DFT results

Compound & Space group & Functional & Result \\
\hline
Na3Mg2Mo3O8 & I213 & r2SCAN+U & energy gain of the lowest magnetic state found (collinear or noncollinear) over the trial's own order 0.0 meV per magnetic atom; energy gain of noncollinear order at fixed geometry 11.0 meV per magnetic atom; energy gain of noncollinear order over the lowest collinear state 0.0 meV per magnetic atom; E(lowest coplanar or collinear) − E(noncoplanar) 0.0 meV per magnetic atom; stabilization energy of the lowest collinear or noncollinear state relative to the ferromagnet 115 meV per magnetic atom; net magnetization after relaxing the spin orientations 0.00 T \\
Ba3 Ir2 O12 Sr1 Zn2 & Pn$\bar{3}$m & r²SCAN & energy gain of the lowest magnetic state found (collinear or noncollinear) over the trial's own order 1.8 meV per magnetic atom; energy gain of noncollinear order at fixed geometry 0.0 meV per magnetic atom; energy gain of noncollinear order over the lowest collinear state 0.0 meV per magnetic atom; E(lowest coplanar or collinear) − E(noncoplanar) 0.0 meV per magnetic atom; stabilization energy of the lowest collinear or noncollinear state relative to the ferromagnet 56 meV per magnetic atom; net magnetization after relaxing the spin orientations 0.00 T \\
Fe4 Mg3 Mn1 Mo4 O16 & C2/m & r2SCAN+U & energy gain of the lowest magnetic state found (collinear or noncollinear) over the trial's own order 14.0 meV per magnetic atom; energy gain of noncollinear order at fixed geometry 19.0 meV per magnetic atom; angle between moments on the nearest non-collinearly aligned neighbours 131 degrees; energy gain of noncollinear order over the lowest collinear state 14.0 meV per magnetic atom; E(lowest coplanar or collinear) − E(noncoplanar) 0.0 meV per magnetic atom; stabilization energy of the lowest collinear or noncollinear state relative to the ferromagnet 264 meV per magnetic atom \\
Fe3ScIr2O9 & P63/mcm & r²SCAN & energy gain of the lowest magnetic state found (collinear or noncollinear) over the trial's own order 16.7 meV per magnetic atom; energy gain of noncollinear order at fixed geometry 23.7 meV per magnetic atom; angle between moments on the nearest non-collinearly aligned neighbours 120 degrees; energy gain of noncollinear order over the lowest collinear state 16.7 meV per magnetic atom; E(lowest coplanar or collinear) − E(noncoplanar) 0.0 meV per magnetic atom; stabilization energy of the lowest collinear or noncollinear state relative to the ferromagnet 311 meV per magnetic atom \\
Cu4 O8 V3 & R3 & r2SCAN+U & energy gain of the lowest magnetic state found (collinear or noncollinear) over the trial's own order 0.0 meV per magnetic atom; energy gain of noncollinear order at fixed geometry 0.0 meV per magnetic atom; energy gain of noncollinear order over the lowest collinear state 0.0 meV per magnetic atom; E(lowest coplanar or collinear) − E(noncoplanar) 0.0 meV per magnetic atom; stabilization energy of the lowest collinear or noncollinear state relative to the ferromagnet 0.0 meV per magnetic atom; net magnetization after relaxing the spin orientations 0.21 T \\
LaMo2O6 & P21 & r2SCAN+U & energy gain of the lowest magnetic state found (collinear or noncollinear) over the trial's own order 0.0 meV per magnetic atom; energy gain of noncollinear order at fixed geometry 0.0 meV per magnetic atom; energy gain of noncollinear order over the lowest collinear state 0.0 meV per magnetic atom; E(lowest coplanar or collinear) − E(noncoplanar) 0.0 meV per magnetic atom; stabilization energy of the lowest collinear or noncollinear state relative to the ferromagnet 3 meV per magnetic atom; net magnetization after relaxing the spin orientations 0.00 T \\
Cu2 Fe1 O7 Rh3 & P$\bar{1}$ & r2SCAN+U & energy gain of the lowest magnetic state found (collinear or noncollinear) over the trial's own order 0.0 meV per magnetic atom; energy gain of noncollinear order at fixed geometry 0.0 meV per magnetic atom; energy gain of noncollinear order over the lowest collinear state 0.0 meV per magnetic atom; E(lowest coplanar or collinear) − E(noncoplanar) 0.0 meV per magnetic atom; stabilization energy of the lowest collinear or noncollinear state relative to the ferromagnet 143 meV per magnetic atom; net magnetization after relaxing the spin orientations 0.00 T \\
Ir1 O6 Sr1 Ti1 & P312 & r²SCAN & energy gain of the lowest magnetic state found (collinear or noncollinear) over the trial's own order 3.2 meV per magnetic atom; energy gain of noncollinear order at fixed geometry 3.6 meV per magnetic atom; angle between moments on the nearest non-collinearly aligned neighbours 120 degrees; energy gain of noncollinear order over the lowest collinear state 3.2 meV per magnetic atom; E(lowest coplanar or collinear) − E(noncoplanar) 0.0 meV per magnetic atom; net magnetization after relaxing the spin orientations 0.00 T \\